crystal  symmetry  system  theory  result
SrRhIr  Imma  -  r²SCAN  average Bader volume per Sr atom 16.1 Å³; average Bader volume per Rh atom 19.4 Å³; average Bader volume per Ir atom 21.5 Å³
rubidium thallium magnesium fluoride RbTlMgF4  I4mm  -  r²SCAN  effective mass of electrons in the (001) plane 0.43 m_e
intermetallic Sr2AuZn  Amm2  -  r²SCAN  mean Bader charge on strontium atoms 1.27 e; mean Bader charge on gold atoms -1.67 e; mean Bader charge on zinc atoms -0.88 e
gallium bismuthide  P21/m  -  r2SCAN+rVV10  Re(ε) at 633 nm -34; imaginary part of the dielectric function at 633 nm 28
BaCoGa3  Pm-3m  -  r²SCAN  rigidity modulus 48.3 GPa; Young's modulus of elasticity 118 GPa; Poisson's coefficient ν 0.22; ρ 6.56 g/cm^3; B 70.2 GPa; universal elastic anisotropy index 0.75
RbBaNpS4  I4mm  237Np Mössbauer spectrum  r2SCAN+rVV10  Np Mössbauer isomer shift with respect to NpAl2 -23 mm/s
HfMn4In  F-43m  -  r²SCAN  cell volume per atom 16 Å³ per atom
strontium zinc gallium silicide Sr4Zn2GaSi5  P-6m2  -  r²SCAN  Sr 4d PDOS at EF (states/eV/Sr atom) 0.37; Zn 3d PDOS at EF (states/eV/Zn atom) 0.013; Ga 4s PDOS at EF (states/eV/Ga atom) 0.047; Ga 4p PDOS at EF (states/eV/Ga atom) 0.23; Si 3p PDOS at EF (states/eV/Si atom) 0.28
intermetallic Ta5FeRu4  P4/mmm  -  r²SCAN  cell volume per atom 16 Å³ per atom
SrAu4Si  Cmcm  -  r²SCAN  ħω_p 3.55 eV; root-mean-square Fermi velocity 5.76 ×10⁵ m/s; ρ·λ 25.0 ×10⁻¹⁶ Ω m²; ħω_p,min 2.63 eV; maximum plasma frequency 4.61 eV; figure of merit ρλ along the optimal transport axis 16.2 ×10⁻¹⁶ Ω m²
tin molybdenum selenide SnMo6Se8  R-3  -  r²SCAN  interband imaginary permittivity ε″ at 3 eV 16; interband imaginary permittivity ε″ at 5 eV 12
ThSi2-type ytterbium disilicide  -  -  r²SCAN  density of states at the Fermi level with spin-orbit coupling 0.48 per eV per atom
intermetallic ZrMoZn4  F-43m  -  r²SCAN  CIELAB lightness L* 77; a* (CIELAB colour) 1; b* value 0.00; CIE 1976 a,b chroma 1
Hf2La2O5Se2  I4/mmm  -  r²SCAN  bulk/shear modulus ratio 2.07; longitudinal wave velocity 5.11 km s⁻¹; transverse acoustic velocity 2.77 km s⁻¹; average elastic wave velocity vm 3.09 km s⁻¹; Debye temperature θD 347 K; κph,min 0.84 W/(m K)
copper manganese tungsten oxide CuMnWO6  P42nm  -  r2SCAN+U  Mn–O nearest-neighbor distance 1.87 Å; W–O nearest-neighbor distance 1.90 Å; Cu–O nearest-neighbor distance 1.99 Å
calcium actinium hafnium oxide CaAc2HfO6  P21/c  -  r²SCAN  cell volume per atom 15 Å³ per atom